Computed values

According to rev-vdW-DF2, HI adsorbed on Ir(111) precovered with 1.9 (EtCp) per nm² (1.61 nm² cell) (remark: this method missed its lab check on clean surfaces; an adsorbed state may be short-lived; the clean surface was searched harder than the layer; the clean surface's cell may differ in width; it binds differently on the clean surface) has a ΔE_ads relative to the clean surface (positive = weaker adsorption) of 0.24 eV.
At the optB88-vdW on rev-vdW-DF2 geometries level, an ordered monolayer of the carboxylic acid C5H10O2 (R-COOH → RCOO* + ½ H2, R = butyl) on bare Cu(110) substrate (grafting density 3.72 molecules/nm², 1 per simulation cell) (remark: not checked against measurements; a thicker slab binds a little more weakly) shows a reaction energy per molecule relative to the uncoated surface and gas-phase molecules (negative = favorable) of -1.61 eV.
According to ωB97X-D3(BJ), the entrance-channel complex of the protolysis HfCl4(g) + (CH3)3CNH2(g) → Hf((CH3)3CNH)Cl3(g) + HCl(g) (spin-zero state) has a ΔS with respect to the free reactants at 298 K and 1 bar of -161.9 J/(mol K) and a Hirshfeld charge of the first reactant fragment of -0.23 e.
According to r²SCAN+rVV10 on rescaled rev-vdW-DF2 geometries, the Al-terminated NiAl(100) slab with S substituted at one Al site 2.9 Å below the surface (remark: the same calculation in rev-vdW-DF2 missed its lab check on pure metals; run without spin, though it may be magnetic) has a ΔE_seg (this site minus the equivalent site at 5.7 Å depth) of -0.55 eV.
At the ωB97M-V//r²SCAN+rVV10 with a CCSD(T) cluster correction level, the etch step (*O)2SiF(OH) + HF(g) + HF(g) → (*O)SiF2(OH) + *OH + HF(g) (HF breaking the Si-O back bond, with a second HF as the proton's relay) on hydroxylated α-quartz SiO2(0001) with 9.7 geminal silanols per nm² (1.44 nm² surface cell) (remark: r2SCAN+rVV10 missed its lab check on barriers; a higher saddle may lie on the way; the saddle may be that of another motion) shows a transition state energy with respect to the separated reactants of 0.80 eV.
According to G0W0@ωB97X-D3(BJ)//ωB97X-D3(BJ), gaseous MoO2(acac) (name: (acetylacetonato)dioxomolybdenum) (remark: not checked against measurements) has a binding energy of occupied level 19, counted from the highest, with levels of like energy grouped of 15.8 eV, a binding energy of occupied level 20, counted from the highest, with levels of like energy grouped of 16.2 eV, a binding energy of occupied level 21, counted from the highest, with levels of like energy grouped of 17.3 eV, a binding energy of occupied level 22, counted from the highest, with levels of like energy grouped of 17.8 eV, a binding energy of occupied level 23, counted from the highest, with levels of like energy grouped of 18.9 eV and a binding energy of occupied level 24, counted from the highest, with levels of like energy grouped of 20.4 eV.
According to TASK, O interstitial (O_i) near the interface, o-HfO2(100) on a-SiO2 (5.6 Å into the orthorhombic HfO2 from interface 2, bonded to 3 Hf + 1 O at charge 0, bonded to 3 Hf at charge -2) (remark: one site in one model; the same calculation in HSE06 missed its lab check) has a disproportionation energy U_eff for 2 D^q → D^(q+1) + D^(q−1), q = -1 of -0.87 eV.
At the ωB97M-V/C-PCM//B3LYP-D4 level, the aqueous reaction of the OH⁻ ion with Ti(OH)3-NHTi(OH)3 (a model cluster for the oxidised surface of titanium nitride) that breaks the Ti–N bond (hydrolysis in 1 M etchant with 3 extra explicit solvent waters) (remark: this method missed its lab check; the change with temperature is unreliable; the metal has fewer neighbors than in many solids, so may react far more easily than its film; the metal may hold too few waters; ωB97M-V's barriers on metals are below measured ones; forms with a further bridge, which can be much lower, were left out) shows a per-bond log10 TST rate (rate in s⁻¹) for 1 M etchant at T = 80 °C of 11.5.